Computed values

formula; space group; case; theory; remark; result
InGaAl2O6; C2/c; -; rMS-RPBEl; -; mean electron mass 0.34 m_e
LuCuIn; P31m; -; DFT (r2SCAN); -; density of states within about 0.4 eV of the Fermi level 0.362 states/eV per atom
Na2AuCoO4 (010); Amm2; 3.6 Å film; DFT (PBEsol); not the ground state; ionization energy 3.80 eV
LiBeAs; P6_3mc; neutral V(As), 72-atom cell; TASK; -; "net spin moment of the cell 0.996 μB; largest spin moment on one atom 0.232 μB"